Calculated properties

compound	system	functional	remark	bonded O–Ir distance [Å]	O(surface)-Ti(adsorbate) bond distance [Å]
(111) surface of iridium with 25% of its fcc hollows occupied by oxygen in a 2×2 superstructure	surface O atom (bonded to Ir, and to Ti of the adsorbate; 0.7 Å above the adsorbate-free surface's top heavy atom) beside intact adsorbed Ti(OMe)4, coverage = 0.98/nm2	r2SCAN+rVV10	a bond of the surface opens	2.00	1.76